AlB2N2P [No. 119]; LDA; hole effective mass (harmonic mean over directions) 0.398 m_0; Hill-averaged shear modulus GH 174.1 GPa; Hill Young's modulus EH 414.2 GPa; single-crystal elastic constant C11 489.8 GPa; single-crystal elastic constant C12 29.18 GPa
lithium zinc arsenide (Li4ZnAs2) [No. 166]; r2SCAN; hole effective mass (harmonic mean over directions) 0.572 m_0
barium strontium sulfide (Ba2SrS3) [No. 164]; GLLB-SC; hole effective mass (harmonic mean over directions) 0.693 m_0
Cs2BaMnBr6 [P-3m1]; PBEsol (remark: doubtful); hole effective mass (harmonic mean over directions) 2.388 m_0
MgCd3Se2Te2 [Amm2]; GLLB-SC; hole effective mass (harmonic mean over directions) 0.295 m_0
lithium palladium hydride (Li2PdH6) [No. 225]; MS1; hole effective mass (harmonic mean over directions) 0.632 m_0
lithium thallium zirconium fluoride (LiTlZrF6) [No. 149]; r2SCAN+rVV10; hole effective mass (harmonic mean over directions) 1.502 m_0
SnGeSi2O8 [No. 65]; r2SCAN; hole effective mass (harmonic mean over directions) 1.354 m_0